Calculated properties

At the r2SCAN+rVV10//rev-vdW-DF2 level, HCOOH(a) → HCOO(a) + H(a) on the Ir(111) surface with a preadsorbed chlorine density of 7.8 atoms/nm² (1.03 nm² cell) (remark: the same calculation in rev-vdW-DF2 missed its lab check on clean surfaces' barriers; the search may have missed a lower arrangement of the layer; it binds differently on the clean surface) shows an energy of the transition state less that on the clean surface, both relative to the gas of 1.15 eV.

At the r2SCAN+rVV10//rev-vdW-DF2 level, Ru(dmbd)(CO)₃* → Ru(CH₃C(CH₂)C(CH₂)CH₂)(CO)₃* + H* on Ru(101̄5) at 5.9 CO per nm² precoverage (1.69 nm² cell, dmbd: 2,3-dimethylbutadiene) (remark: the same calculation in rev-vdW-DF2 missed its lab check on clean surfaces' barriers; the clean surface was searched harder than the layer) shows an energy of the transition state less that on the clean surface, both relative to the gas of 0.36 eV.

According to optB88-vdW//rev-vdW-DF2, the reaction Rh(acac)(cod)* → Rh(CH3C(O)CHC(CH2)O)(cod)* + H* on Rh(111) precovered with 15.9 Zn per nm² (1.57 nm² cell, acac: acetylacetonate, cod: 1,5-cyclooctadiene) (remark: the same calculation in rev-vdW-DF2 missed its lab check on clean surfaces' barriers; it binds differently on the clean surface) has an energy of the transition state less that on the clean surface, both relative to the gas of 2.49 eV.

At the RPBE//rev-vdW-DF2 level, the reaction Ni(tmeda)Cl2* → NiCl2* + tmeda* on Al/Ni-terminated NiAl(110) precovered with 5.5 C2H5 per nm² (1.64 nm² cell, tmeda: tetramethylethylenediamine) (remark: the layer has a lower arrangement that the search missed; the search may have missed a lower arrangement of the layer; the clean surface's value is doubtful; DFT didn't follow the whole path; may be bound too weakly, as this method favours another spin; it binds differently on the clean surface) shows an energy of the transition state less that on the clean surface, both relative to the gas of 1.57 eV.

According to optB88-vdW//rev-vdW-DF2, the Si₃H₈* → SiH₃SiHSiH₃* + H* step on Co/Si-terminated CoSi(100) carrying 3.2 preadsorbed N,N'-dimethylacetamidinate (Me-amd) ligands per nm² (1.56 nm² cell, Me-amd: N,N'-dimethylacetamidinate) (remark: the same calculation in rev-vdW-DF2 missed its lab check on clean surfaces' barriers; the layer has a lower arrangement that the search missed; the barrier may be far too high, as the path may not begin at the reactant's lowest pose; the clean surface's cell may differ in width; the clean surface's value is doubtful) has an energy of the transition state less that on the clean surface, both relative to the gas of 3.56 eV.

According to r2SCAN+rVV10//rev-vdW-DF2, the reaction Ru(Me-amd)2(CO)2* → Ru(Me-amd)2(CO)* + CO* on Al-terminated RuAl(100) precovered with 4.3 C2H5 per nm² (1.61 nm² cell, Me-amd: N,N'-dimethylacetamidinate) (remark: the same calculation in rev-vdW-DF2 missed its lab check on clean surfaces' barriers; it binds differently on the clean surface) has an energy of the transition state less that on the clean surface, both relative to the gas of 1.94 eV.

According to rev-vdW-DF2, the reaction MoH2(EtCp)2* + O* → MoH2(cyclo[C(CHCH3)CHCHCHCH])(EtCp)* + OH* on Mo(110) precovered with 9.1 O per nm² (1.75 nm² cell) (remark: this method missed its lab check on clean surfaces' barriers; the clean surface's cell may differ in width) has an energy of the transition state less that on the clean surface, both relative to the gas of 1.62 eV.

At the r2SCAN+rVV10//rev-vdW-DF2 level, the reaction Si3H8* → SiH3SiH2SiH2* + H* on Si-terminated tetragonal MoSi2(112) precovered with 1.8 C6H6 per nm² (1.65 nm² cell) (remark: the same calculation in rev-vdW-DF2 missed its lab check on clean surfaces' barriers; the clean surface's cell may differ in width) shows an energy of the transition state less that on the clean surface, both relative to the gas of 0.32 eV.